Computed values

| formula | space group | system | theory | result |
|---|---|---|---|---|
| (010) monoclinic tantalum molybdenum carbide Ta2Mo2C3 surface | C2/m, no. 12 | 7.7 Å film | AM05 | work function 3.54 eV |
| Sn2NiF6 | - | Pt substituting for Ni in a sheet, 1 in 4 | DFT (PBEsol) | ionization energy 6.05 eV |